DFT results

dangling bond on a Si atom back-bonded to two Si atoms and one O atom near the HfO2/SiO2/Si(001) interface (model 2), 0.5 Å into the Si from interface 1, the upper (001) face of Si against SiO2, total charge 0, reaction: Si• + HF → Si-F + H
functional: LC-ωPBE
remark: one path at one site in one model; the released atom ends up bonded, not free; an end point may not be fully relaxed; the reactants have a lower arrangement; not checked against measurements
energy of the initial state relative to the neutral dangling bond alone and HF in the gas: -0.16 eV

threefold-coordinated Ge atom with three O neighbors and a dangling bond in the vicinity of the nitrided-GeO2/Ge(001) interface, 5.1 Å into the amorphous GeO2 from interface 1, total charge 0, reaction: Ge• + HF → Ge-F + H
functional: hybrid DFT (HSE06)
remark: one path at one site in one model; the released atom ends up bonded, not free; an end point may not be fully relaxed; not checked against measurements
energy of the initial state relative to the neutral dangling bond alone and HF in the gas: -0.20 eV

Ge dangling bond backed by two Si and one Ge near the interface of SiO2 on relaxed Si0.5Ge0.5(001), 1.4 Å into the Si0.5Ge0.5 from interface 1, total charge 0, reaction: Ge• + HF → Ge-F + H
functional: RPBE
remark: one path at one site in one model; the released atom ends up bonded, not free; not checked against measurements
energy of the initial state relative to the neutral dangling bond alone and HF in the gas: 0.33 eV
energy of the transition state relative to the neutral dangling bond alone and HF in the gas: 1.86 eV
energy of the final state relative to the neutral dangling bond alone and HF in the gas: 0.93 eV